r2SCAN meta-GGA predicts that an Y-on-Zr substitution paired with a F-on-O substitution (Y_Zr–F_O) in HfZrO4 [Pc] (polar orthorhombic phase, Hf and Zr in alternate (001) planes, charge 0, on the O site with 2 Zr at 2.04 to 2.16 Å and 1 Hf at 2.13 Å, atom: Hf with 6 O at 2.03 to 2.25 Å and 1 F at 2.17 Å, 2.2 Å from the defect) has a QTAIM atomic charge of Hf in the ground state of 2.66 e and a change in Hf Bader charge relative to the perfect crystal of 0.00 e.
r2SCAN on r2SCAN+rVV10 geometries predicts that a surface Hf atom (bonded to 6 O, and to Cl of the adsorbate; 1.2 Å below the adsorbate-free surface's top heavy atom) beside reacted SiCl4 (split into Cl3Si (on Hf and O) and Cl (on Hf)) on bare m-HfO2(001) surface (coverage 0.95 × 10¹⁴ cm⁻²) (remark: the surface is metastable, as it has a lower form; includes a rearrangement of the slab; other products may be lower) has a Q_Bader of Hf (ground state) of 2.62 e and a final-state Bader charge of Hf, including the core-hole charge of 2.75 e.
r2SCAN meta-GGA gives vacancy-mediated migration of Hf in cubic ZrC [Fm-3m] (substitutional on the Zr site, paired with V_Zr) a QTAIM charge of Hf in the ground-state configuration of 2.01 e, a magnetic moment of the hafnium atom in the minimum-energy configuration of 0 Bohr magnetons, a relaxation volume in the lowest-energy state of 1.3 Å^3 and a shortest Hf-C distance in the lowest-energy state of 2.20 angstrom.
r2SCAN on r2SCAN+rVV10 geometries predicts that a Hf atom (in Cl3Hf; bonded to 3 Cl, and to 2 O of the surface) of reacted HfCl4 (split into Cl3HHfO (with OH from the slab, on O) and Cl (on Ge)) on OH/H-terminated Ge(100)-(2×1) (one of each per dimer, all OH on the same side of the dimer row) (coverage 0.78 × 10¹⁴ cm⁻²) (remark: other products may be lower; less sure, as electrons probably drifted into a level that the hole pulls down) has a final-state Bader charge of Hf, including the core-hole charge of 2.50 e and a Bader electrons gained by the adsorbate upon core-hole creation (overestimates the charge transfer) of 0.37.
r2SCAN on r2SCAN+rVV10 geometries predicts that a Hf atom (bonded to 4 I, and to 2 O of the surface) of intact adsorbed HfI4 on hydroxyl-covered anatase TiO2(001) with a terminal OH density of 4.7 × 10¹⁴ cm⁻² (coverage 0.78 × 10¹⁴ cm⁻²) (remark: the real surface's full reconstruction is left out) has a Q_Bader of Hf (ground state) of 2.26 e, a final-state Bader charge of Hf, including the core-hole charge of 2.10 e and a Bader electrons gained by the adsorbate upon core-hole creation (overestimates the charge transfer) of 0.36.
r2SCAN meta-GGA predicts that Hf migration by the vacancy mechanism in Re [P63/mmc] (on Re's site, paired with a vacancy of Re) has a Bader charge on Hf at the saddle point of 1.53 e, a transition-state hafnium magnetic moment of 0 Bohr magnetons, a relaxation volume at the saddle point of 2.6 Å^3 and a closest Hf-Re contact in the saddle-point configuration of 2.73 angstrom.
r2SCAN meta-GGA gives decohesion at a (111) layer of hafnium atoms substituting for rhodium in cubic Rh [Fm-3m] (Hf at the cleaved surface after relaxation, Hf areal density 4.0 nm⁻², i.e. 1 per 4 in-plane primitive cells, uncharged cell, interlayer spacing 2.19 Å at the cut) (remark: r2SCAN probably overstates the clean faces' magnetism) a Hf Bader charge of 1.66 e, a minimum Hf-Rh distance of 2.69 angstrom and a vertical position of Hf with respect to the outermost host atom (positive outward) of 0.13 angstrom.
r2SCAN on r2SCAN+rVV10 geometries predicts that a Hf atom (bonded to 4 N, and to O of the surface) of intact adsorbed Hf(NEt2)4 on Ru(0001) surface with a 1/4 ML p(2×2) oxygen adlayer in hcp hollow sites (coverage 0.57 × 10¹⁴ cm⁻²) has a Q_Bader of Hf (ground state) of 2.42 e, a final-state Bader charge of Hf, including the core-hole charge of 2.40 e and a Bader electrons gained by the adsorbate upon core-hole creation (overestimates the charge transfer) of 0.66.